Calculated properties

We ran DFT (PBEsol) on a (112̄0)-oriented GeSiCSn surface [R3m] (5.6 Å thick film) and found that its workfunction is 4.84 eV. As measured, the (111) surface of Au (Fm-3m) has a work function of 5.3 eV (single crystal, (111) face). We ran r2SCAN meta-GGA on the (111) surface of Au [Fm-3m] (7.2 Å film) and found that its workfunction is 5.23 eV. When a (001)-oriented CoPdSi₂ surface [P2₁] (4.6 Å thick film) is calculated with DFT (PBEsol), the workfunction is 4.79 eV. When a (110)-oriented beta′-AgCd surface (9.4 Å thick film) is calculated with DFT (PBEsol), the workfunction is 4.44 eV. In experiments on HfC (Fm-3m), the work function is 3.4 eV. When the (112̄0) face of HfC (hafnium monocarbide) [P6₃mc] (9.4 Å thick film) is calculated with DFT (PBE), the workfunction is 3.05 eV. When a (100)-oriented Cu2Sb-type diiron arsenide surface (5.5 Å thick film) is calculated with DFT (PBE), the workfunction is 4.50 eV. We ran r2SCAN+rVV10 on the (111) face of AcH₂ (actinium dihydride) [Fm3̄m] (10.1 Å thick film) and found that its workfunction is 2.39 eV. We ran DFT (PBE) on a (100)-oriented CoNiSi₂ surface [P2₁] (4.5 Å thick film) and found that its workfunction is 4.73 eV. When a sheet of ZnTiSb2 [R3m] (4 layers) is calculated with DFT-LDA (remark: doubtful), the workfunction is 4.71 eV. When a 2D sheet of NbW₂S₆ is calculated with DFT (PBEsol), the workfunction is 5.79 eV. When a (110)-oriented half-Heusler titanium nickel tin surface (10.4 Å thick film) is calculated with DFT-LDA, the workfunction is 4.56 eV. When the (110) surface of L10 NiCu [P4/mmm] (7.0 Å film) is calculated with WC, the workfunction is 4.84 eV.